formula	space group	case	theory	remark	theoretical electronic band gap [eV]	expt.
Hf3ZrN4	Pmmm, orthorhombic	-	r²SCAN	-	0.0	-
RbLiMg3O4	Cm	-	HSE	-	5.2	-
Cd5ZnSe4Te2	P3m1, trigonal	-	r2SCAN+rVV10	-	0.4	-
Mn2Sb	P4/nmm, tetragonal	-	PBEsol+DMFT	not the ground state	0.0	-
GaAlAsSb	Pmm2, orthorhombic	at a pressure of 4.5 GPa	r2SCAN50	-	3.1	-
Zr4Rh4As3P	P-43m, cubic	-	GW (G0W0 from HSE06)	-	1.9	-
Na2AcYTe3S	Pm	-	r²SCAN	-	1.8	-
In3GaPSb3	R3m, rhombohedral	at a pressure of 0.5 GPa	HSE	-	0.0	-
In2SiGeO7	Imma, orthorhombic	-	HSE	-	3.3	-
GaB2N2P	I-4m2, tetragonal	at a pressure of 3 GPa	M08-HX	-	4.5	-
wakefieldite (YVO4)	-	-	DSH	-	5.9	optical gap = 4.0 eV (absorption edge, approximate)
AlBNP	P3m1, trigonal	ε_biax = +1.5% in the (0001) plane, all other strains zero	HSE12s	-	2.1	-
In2AlSb3	P3m1	-	HSE	-	0.8	-
Hf2TiAl	Fm-3m, cubic	-	HSE	-	0.0	-
SrRu2SiAs	I4mm	-	rev-vdW-DF2	-	0.0	-
KCd2InTe4	I-42m, tetragonal	-	DFT-LDA	-	0.5	-
Bi6WO12	R-3, rhombohedral	-	DSH	-	3.9	-
ScZrAu6	P4/mmm, tetragonal	lattice fixed to that of ScZrRh6	optB86b-vdW	-	0.0	-
Cu2ZnHfS4	I-42m, tetragonal	+0.8% equibiaxial strain in (001)	HSE	-	2.4	-
BeCd2Se3	Cc, monoclinic	-	GGA-PBEsol	-	1.2	-
TiMo2Pt	Ama2, orthorhombic	-	HSE	-	0.0	-
HfTiCu	P4/nmm, tetragonal	-	HISS+SOC	-	0.0	-
InTaO4	C2/m, monoclinic	-	HSE	-	5.2	-
Ta2CdCl6	C2/m, monoclinic	-	HSE06+D3(BJ)	-	0.0	-